First-principles data

HCl on Ni(111) | rev-vdW-DF2 | smallest bond length between Cl of the adsorbate and Ni of the surface: 2.56 Å | adsorbate Cl–H bond length: 1.31 Å